clean Cu(111) surface, hydridodimethylaluminium adsorbed on a full inhibitor layer of aniline (bound by aniline → C6H6N* + ½ H2; 5.4 per nm²), less one molecule per cell,, lateral cell area: 1.48 nm²
functional: r2SCAN+rVV10
remark: not checked against measurements
adsorption energy for molecular (undissociated) adsorption, negative if favourable: -0.59 eV

bare NiAl(110) slab, HfCl4 adsorbed on a full inhibitor layer of butanethiol (bound by BuSH → C4H9S* + ½ H2; 6.5 per nm²), lateral cell area: 0.92 nm²
functional: transition-state theory on optB88-vdW//r2SCAN+rVV10
remark: not checked against measurements; with estimated vibrations
log10[k_des,mol (s⁻¹)] at 150 °C: 12.4

a-SiO2 (4.1 OH/nm²), reaction O-[C10H23Si]* + HfCl4 → O-HfCl3* + [C10H23Si]Cl at a full inhibitor layer of (dimethylamino)dimethyl(octyl)silane (bound by SiMe2(nOct)(NMe2) + H* → SiC10H23* + C2H7N; 2.8 per nm²), less one molecule per cell,, lateral cell area: 1.45 nm²
functional: r2SCAN+rVV10
remark: not checked against measurements; one patch of a glass that a learned potential made; the reference layer relaxed to a lower form; the slab has a lower form
reaction energy with the products still adsorbed, referenced to the separated reactants: -0.17 eV

OH-covered Cu2O(100) (5.6 bridging OH per nm²), a model for native Cu oxide, reaction O-[C4H12NSi]* + HfCl4 → O-HfCl3* + [C4H12NSi]Cl at a full inhibitor layer of bis(dimethylamino)dimethylsilane (bound by SiMe2(NMe2)2 + H* → SiC4H12N* + C2H7N; 1.4 per nm²), less one molecule per cell,, 1.43 nm² periodic slab, gas held at 10 Pa
functional: transition-state theory on r2SCAN+rVV10
remark: not checked against measurements; with estimated vibrations
log10 of net reaction events per site per second at 150 °C, disregarding competing reactions: -10.7
log10 of net reaction events per site per second at 250 °C, disregarding competing reactions: -6.2
log10 of net reaction events per site per second at 350 °C, disregarding competing reactions: -3.1

bare Ru(0001), reaction NiCp2 → Ni(C5H5)* + C5H5* (NiCp2 = bis(cyclopentadienyl)nickel) at a full inhibitor layer of (dimethylamino)trimethylsilane (bound by SiMe3(NMe2) → SiC5H14N* + ½ H2; 1.9 per nm²), 1.57 nm² cell, gas at 10 Pa
functional: transition-state theory on rev-vdW-DF2//r2SCAN+rVV10
remark: not checked against measurements; from a constrained structure, not a true saddle; the inhibitors move aside, over an unknown barrier; the top may be a constrained point on the way into the layer; with estimated vibrations
log10 of the rate constant from the adsorbed state in s⁻¹ at 250 °C: 2.9

clean W(110) surface, reaction PC8H19O3* → C8H18 + PHO3* at a full inhibitor layer of octylphosphonic acid (bound by OctPO3H2 → PC8H18O3* + ½ H2; 5.4 per nm²), lateral cell area: 1.48 nm²
functional: r2SCAN+rVV10
Bader partial charge on the reacting W atom in the transition-state structure: 0.38 e
Bader partial charge on the reacting C atom in the transition-state structure: -0.37 e
Bader partial charge on the reacting P atom in the transition-state structure: 2.85 e

aminated (001) facet of monoclinic HfO2 with bridge sites occupied by NH2 at 3.8 groups/nm² and OH at 3.8 groups/nm², reaction N-H* + Hf(NMe2)4 → N-Hf(NMe2)3* + HNMe2 (Hf(NMe2)4 = tetrakis(dimethylamido)hafnium), lateral cell area: 1.06 nm²
functional: optB88-vdW//r2SCAN+rVV10
remark: r2SCAN+rVV10 missed its lab check on barriers; crowded by its periodic images; the slab has a lower form
activation barrier from the adsorbed state: 0.63 eV

bare TiN(100) slab, reaction [C3H3N2]* + Ru(EtCp)2 → EtCp* + [C3H3N2]Ru(EtCp)* (Ru(EtCp)2 = bis(ethylcyclopentadienyl)ruthenium) at a full inhibitor layer of imidazole (bound by imidazole → C3H3N2* + ½ H2; 3.9 per nm²), lateral cell area: 1.78 nm²
functional: r2SCAN+rVV10
remark: not checked against measurements; other bonds change too
reaction energy with the products still adsorbed, referenced to the separated reactants: -0.39 eV

wurtzite CoO(0001) with 5.7 bridging OH per nm² (a model of cobalt's native oxide), reaction O-H* + Ru(tmm)(CO)3 → O-Ru(CO)3(tmm·H)* (Ru(tmm)(CO)3 = tricarbonyl(trimethylenemethane)ruthenium) at a full inhibitor layer of ethanol (bound by EtOH + OH* → C2H5O* + H2O; 5.7 per nm²), less one molecule per cell,, 1.40 nm² cell
functional: r2SCAN+rVV10
remark: not checked against measurements; a higher saddle may lie on the way; from a constrained structure, not a true saddle; the constraint may raise the top
apparent barrier (transition state vs. separated reactants): 2.34 eV
activation barrier from the adsorbed state: 2.76 eV
ETS(inhibited) − ETS(uninhibited), each at its best site: 2.14 eV

bare Pt(111), reaction [C5H4N]* + MoO2Cl2 → Cl* + [C5H4N]MoO2Cl* at a full inhibitor layer of pyridine (bound by pyridine → C5H4N* + ½ H2; 4.2 per nm²), 1.67 nm² cell
functional: r2SCAN+rVV10
remark: an unconfirmed saddle
Bader partial charge on the reacting Pt atom in the transition-state structure: 0.10 e
Bader partial charge on the reacting N atom in the transition-state structure: -1.21 e
Bader partial charge on the reacting Mo atom in the transition-state structure: 2.23 e
Bader partial charge on the reacting Cl atom in the transition-state structure: -0.52 e

hydroxylated w-ZnO(0001) with 5.6 bridging OH nm⁻², MoCl5 adsorbed on a full inhibitor layer of aniline (bound by aniline + OH* → C6H6N* + H2O; 4.9 per nm²), less one molecule per cell,, lateral cell area: 1.44 nm²
functional: r2SCAN+rVV10
remark: not checked against measurements; the adsorbed precursor is ionized, so this holds only at about one per cell; the polar slab has an unscreened field
adsorption energy for molecular (undissociated) adsorption, negative if favourable: -0.97 eV

clean Co(0001) surface, reaction C2H3O2* + H2 → AcOH + H* at a full inhibitor layer of acetic acid (bound by AcOH → C2H3O2* + ½ H2; 6.8 per nm²), lateral cell area: 1.47 nm²
functional: r2SCAN+rVV10
remark: this method missed its lab check on layers' densities and losses; other bonds change too
ΔE, separated reactants → separated products: 0.56 eV
gaseous product desorption energy: 0.77 eV

a-Al2O3 (7.2 OH/nm²), MoCl5 adsorbed on a full inhibitor layer of phenylphosphonic acid (bound by PhPO3H2 + OH* → PC6H6O3* + H2O; 3.6 per nm²), lateral cell area: 1.11 nm²
functional: optB88-vdW//r2SCAN+rVV10
remark: not checked against measurements; includes a rearrangement of the surface; one patch of a glass that a learned potential made; the slab has a lower form
adsorption energy for molecular (undissociated) adsorption, negative if favourable: -1.04 eV

clean Mo(110) surface, MoF6 adsorbed on a full inhibitor layer of pyridine (bound by pyridine → C5H4N* + ½ H2; 4.6 per nm²), less one molecule per cell,, 1.54 nm² periodic slab, gas held at 10 Pa
functional: transition-state theory on r2SCAN+rVV10
remark: not checked against measurements; the inhibitors move aside, over an unknown barrier; with estimated vibrations
log10 of the equilibrium fractional coverage by the intact molecule at 400 °C, ignoring reactions: 0.0

bare W2N(001) isostructural with tetragonal β-Mo2N, reaction HfCl4 → HfCl3* + Cl* at a full inhibitor layer of (dimethylamino)trimethylsilane (bound by SiMe3(NMe2) → SiC5H14N* + ½ H2; 2.0 per nm²), less one molecule per cell,, 1.46 nm² periodic slab, gas held at 10 Pa
functional: transition-state theory on r2SCAN+rVV10
remark: not checked against measurements; its electronic state is in doubt; the slab has a lower form; with estimated vibrations
Arrhenius activation energy for reaction from the adsorbed state (250 °C): 0.38 eV
log₁₀ of the Arrhenius prefactor for the surface reaction starting from the adsorbed state, in s⁻¹, at 250 °C: 13.1
log10 of the rate constant from the adsorbed state in s⁻¹ at 250 °C: 9.5
decadic logarithm of the reverse reaction rate constant, k in s⁻¹, at 250 °C: 11.7
log10 of the gross forward rate per site in s⁻¹ at 250 °C, not corrected for the reverse reaction: 4.1

disordered RuO2 on Ru(0001) with an OH density of 3.8 nm⁻² (ruthenium native-oxide model), bis(ethylcyclopentadienyl)ruthenium adsorbed on a full inhibitor layer of acetylacetone (enol) (bound by Hacac + OH* → C5H7O2* + H2O; 2.5 per nm²), 1.57 nm² periodic slab, gas held at 10 Pa
functional: transition-state theory on r2SCAN+rVV10
remark: not checked against measurements; one patch of a glass that a learned potential made; with estimated vibrations
log10 of the equilibrium fractional coverage by the intact molecule at 250 °C, ignoring reactions: -2.1

amorphous Si2N2O surface terminated with 1.7 NH2, 3.4 OH and 3.4 NH groups per nm², reaction N-H* + Ru(EtCp)2 → N-Ru(EtCp)* + EtCpH (Ru(EtCp)2 = bis(ethylcyclopentadienyl)ruthenium) at a full inhibitor layer of (dimethylamino)trimethylsilane (bound by SiMe3(NMe2) + H* → SiC3H9* + C2H7N; 2.5 per nm²), 1.18 nm² periodic slab, gas held at 10 Pa
functional: transition-state theory on r2SCAN+rVV10
remark: not checked against measurements; a higher saddle may lie on the way; from a constrained structure, not a true saddle; its edge-sharing tetrahedra may be unusually reactive; one patch of a glass that a learned potential made; the slab has a lower form; with estimated vibrations
log10 of net reaction events per site per second at 150 °C, disregarding competing reactions: -34.7
log10 of net reaction events per site per second at 250 °C, disregarding competing reactions: -28.3
log10 of net reaction events per site per second at 350 °C, disregarding competing reactions: -24.0

amorphous MoO3 with 4.1 OH per nm² (a model of molybdenum's native oxide), carrying the product of O-H* + Ru(EtCp)(dmpd) → O-Ru(EtCp)* + Hdmpd, reaction Ru(EtCp)* + H2 → RuH* + EtCpH, lateral cell area: 1.46 nm²
functional: optB88-vdW//r2SCAN+rVV10
remark: not checked against measurements; from a constrained structure, not a true saddle; one patch of a glass that a learned potential made; the precursor's own reaction is doubtful
activation barrier from the adsorbed state: 1.07 eV
apparent barrier (transition state vs. separated reactants): 0.93 eV

Si(100)-(2×1), with one OH and one H on each dimer, and every OH on the same side of the row, reaction O-[C3H9Si]* + Hf(NMe2)4 → O-Hf(NMe2)3* + [C3H9Si]NMe2 (Hf(NMe2)4 = tetrakis(dimethylamido)hafnium) at a full inhibitor layer of (dimethylamino)trimethylsilane (bound by SiMe3(NMe2) + H* → SiC3H9* + C2H7N; 3.4 per nm²), 1.18 nm² cell
functional: optB88-vdW//r2SCAN+rVV10
remark: not checked against measurements; from a constrained structure, not a true saddle
apparent barrier (transition state vs. separated reactants): 3.65 eV
activation barrier from the adsorbed state: 4.45 eV

bare cubic TaN(100), distorted, inhibitor layer of pyridine (bound by pyridine → C5H4N* + ½ H2), 1.54 nm² supercell, coverage of 0.6 molecules/nm²
functional: r2SCAN+rVV10
remark: its electronic state is in doubt; r2SCAN+rVV10's magnetism here may be an artefact
θ_vdW: 0.14
largest pinhole diameter: 12.0 Å
mean h_top of the molecules, measured from the surface: 4.9 Å

Ge(100)-(2×1), with one H on each dimer atom, reaction Ru(tmm)(CO)3 → Ru(tmm)(CO)2* + CO (Ru(tmm)(CO)3 = tricarbonyl(trimethylenemethane)ruthenium), 1.28 nm² cell, gas at 10 Pa
functional: transition-state theory on HSE06-D3(BJ)//r2SCAN+rVV10
remark: r2SCAN+rVV10 missed its lab check on sticking probabilities; with estimated vibrations
log10 of the rate constant from the adsorbed state in s⁻¹ at 250 °C: -1.3

GaN(0001) with 75% of the surface Ga atoms bearing OH and 25% bearing H2O, reaction Mo(CO)6 → Mo(CO)5* + CO, lateral cell area: 1.05 nm²
functional: r2SCAN+rVV10
remark: this method missed its lab check on barriers; the polar slab has an unscreened field; the slab has a lower form
activation barrier from the adsorbed state: 1.36 eV
apparent barrier (transition state vs. separated reactants): 0.92 eV

β-Si3N4(0001) functionalized with Si-H (6.0 nm⁻²) and NH (6.0 nm⁻²), MoCl5 adsorbed, lateral cell area: 1.50 nm²
functional: r2SCAN+rVV10
remark: includes a rearrangement of the surface; the adsorbed molecule has a nearly broken bond
Δμz of the cell on adsorption, with z along the outward normal and positive meaning positive end outward: -2.25 e Å
ZPE correction to E_ads: 0.13 eV
adsorption entropy from harmonic vibrational frequencies at 250 °C and 1 bar: -184 J/(mol K)